DFT results

## Ni₅ZnAl₃Ge (No. 160), spin-orbit: if heavy
r²SCAN results
r2SCAN electron-phonon resistivity at room temperature in the lowest-resistivity direction, including any SOC correction: 10.00 μΩ-cm
ratio of worst-direction to best-direction resistivity in r2SCAN, after any SOC correction: 1.36
electrical resistivity due to phonon scattering at 77 K in the Ziman approximation, using r2SCAN with any correction for spin-orbit interaction: 1.80 μΩ-cm
d ln ρ_e-ph/dT at room temperature (r2SCAN, SOC-corrected where applicable): 0.361 % per K
Drude relaxation time at room temperature (r2SCAN, with any spin-orbit correction): 11.1 fs
Drude plasma energy at the r2SCAN level, with any correction for the spin-orbit interaction: 6.34 eV

## ordered Cs₂SnBr₁.₅Cl₄.₅ (No. 35)
r²SCAN results
shear elastic modulus: 6 GPa
elastic modulus: 16 GPa